[PBEsol] Q³ α-cristobalite SiO2(101) surface (4.9 SiOH nm⁻²), band of the Si-O stretch of O bonded to Hf and Si (mixed with the Hf-O stretch of O bonded to Hf and Si; one mode per cell) at the reacting site before the step Hf-O-H* + Ti(OMe)4 → Hf-O-Ti(OMe)3* + MeOH (earlier: HfCl4 binds at O-H and loses Cl as HCl, then H2O replaces the grafted group's Cl with OH, releasing HCl (three times)), computational cell 1.6 nm² in area: mean bond length ⟨r⟩ of the stretching bonds = 1.619 Å
[PBEsol] clean Si(001)-2×1, band of the Si-B stretch of BH2 bonded to Si and Sn (one mode per cell) at the reacting site after the step BH3(g) → BH2* + H* (at the two atoms of one dimer (bare Si and bare Sn)), 2.4 nm² cell (remark: the product may have lower forms): mean bond length ⟨r⟩ of the stretching bonds = 2.056 Å
[r2SCAN+rVV10] β-Si3N4(0001) with NH2 and NH coverages of 6.0 and 6.0 nm⁻², band of the Si-N stretch of NH2 bonded to Mo and Si (one mode per cell) at the reacting site after the step Mo(CO)6 → Mo(CO)5* + CO, computational cell 1.5 nm² in area (remark: the product may have lower forms): mean bond length ⟨r⟩ of the stretching bonds = 1.772 Å, axial component of the bond's Cartesian interatomic force constant = 14.8 eV/Å², assigned motion's contribution to the vibrational band = 80 %
[rev-vdW-DF2] bare Ru(0001), band of the symmetric Ta-Cl stretch of Cl bonded to Ru and Ta (mixed with the Ru-Cl stretch of Cl bonded to Ru and Ta; one mode per cell) at the reacting site after the step TaCl5 → TaCl4* + Cl*, 1.0 nm² cell (remark: the product may have lower forms): mean bond length ⟨r⟩ of the stretching bonds = 2.443 Å
[rev-vdW-DF2] hydroxylated (-111) surface of monoclinic HfO2 with 2.3 terminal OH/nm² and 2.3 bridging OH/nm², band of the C-H stretch of CH3 bonded to Al and Hf (the higher in wavenumber of 2 such; one mode per cell) at the reacting site after the step O-H* + AlMe3 → O-AlMe2* + CH4, computational cell 1.3 nm² in area (remark: the product may have lower forms): mean bond length ⟨r⟩ of the stretching bonds = 1.108 Å
[r2SCAN+rVV10] (OH + H)/AlN(10-10) at full coverage (one OH atop each surface Al, one H atop each surface N), band of the Al-O stretch of OH bonded to Al (mixed with the motion of the slab's own bonds; 2 modes per cell) at the reacting site after the step O-H* + SiMe3(NMe2) → O-SiMe3* + HNMe2, computational cell 0.9 nm² in area (remark: the product may have lower forms): mean bond length ⟨r⟩ of the stretching bonds = 1.732 Å, axial component of the bond's Cartesian interatomic force constant = 19.5 eV/Å², assigned motion's contribution to the vibrational band = 76 %
[PBEsol] hydroxylated α-Al2O3(0001) with a bridging OH density of 15.3 nm⁻², band of the O-H stretch of OH bonded to two Al (the lower in wavenumber of 2 such; one mode per cell) at the reacting site before the step O-H* + RuCp2 → O-Ru(C5H5)* + CpH, computational cell 1.4 nm² in area: mean bond length ⟨r⟩ of the stretching bonds = 0.973 Å